Calculated properties

RbNiCrCl₆ (rubidium nickel chromium chloride) (P312)
functional: r2SCAN+U+rVV10
volume per atom: 26.7 Å³ per atom